Computed values

Within HSE06, a substitutional Zr impurity at the Hf site neighboring a substitutional C impurity at the O site in monoclinic hafnium dioxide (charge +1, spin 1/2, on the O site with 3 Hf at a mean 2.08 Å, about C1 symmetry, nucleus: C with 1 O at 1.45 Å, 1 Zr at 2.14 Å and 1 Hf at 2.21 Å, part of the defect and with the most spin) is found to have an isotropic ¹³C hyperfine coupling constant of 92.7 MHz, a b(¹³C) (where A∥ = a + 2b) of 63.4 MHz, a Voronoi spin population of the atom of 0.715 electrons, a PAW-sphere s spin population of the atom of 0.025 electrons and a N_p↑ − N_p↓ in the atom's PAW sphere of 0.345 electrons.
Within r²SCAN+rVV10, the ligand transfer F* + CCl4 → Cl* + CFCl3, which hands Cl to a top Si atom (originally bonded to 3 O and 1 F) on amorphous SiO2 with 4.1 F/nm² (1.45 nm² cell) (remark: one patch of a glass that a learned potential made; the surface is metastable, as it has a lower form) is found to have a new Cl–Si bond length in the product of 2.01 Å.